First-principles data

Within EAM (force field), FeNi4 in Immm (ε_biax = +3% in the (100) plane, all other strains zero) (remark: without LO-TO splitting) is found to have an ω_max(Γ) of 288 cm-1. Within DFT (r2SCAN), Hf2V3Pt in R-3m is found to have a density of states within about 0.2 eV of the Fermi energy of 0.776 states/eV per atom. Within r²SCAN-L, Y6C2NO3 in C2/m (external pressure of 4 GPa) is found to have an atomic volume of 14.5 A^3/atom. In2PSb in I-42d was studied in TASK, where its calculated band-gap energy equals 0.84 eV. Within DFT (LDA), SnSi2 in I41/amd is found to have an atomic volume of 24.1 A^3/atom. Heusler FeCo2Ge in Fm-3m (uniaxially strained by -1.2% along [110]) was studied in SevenNet-0 (machine-learned potential) (remark: without LO-TO splitting), where its ω_max(Γ) equals 229 cm-1. Within hybrid DFT (HSE06), Ba4P2O in Cmce (-1% biaxial strain in the (001) plane) is found to have a calculated direct band gap of 1.656 eV, an elastic strain energy of 1.216 meV atom⁻¹ and a half-trace of the in-plane stress tensor (compression negative) of -0.625 GPa. Within DFT (PBEsol), Mg2WCu3 in P4/mmm is found to have a lowest q = 0 optical phonon frequency ν_opt (minus sign if imaginary) of 89.79 cm-1.